Calculated properties

Calculations on RbAg2SbS4 (space group P3221, #154) (r2SCAN+rVV10 optimized structure) with B3LYP yield a theoretical band gap of 1.98 eV. Calculations on 1T-TiS2 (space group P-3m1) with PBEsol yield a lattice constant a of 3.352 Å and a lattice constant c of 5.636 Å. In the lab, it shows a = 3.4, c = 5.69 Å (CdI2 type). Calculations on hcp Er with vdW-DF2 (remark: 4f moments left out) yield a spin moment of Er of 0.00 μB. Measurements on it find an ordered moment of 9 μB (hcp, for Er, neutron diffraction). With r²SCANh, we obtain for schreibersite (Fe3P) a magnetic moment of 1.97 μB/atom. Experimentally, Fe3P (I-4) has a saturation moment per atom of 1.35 μB.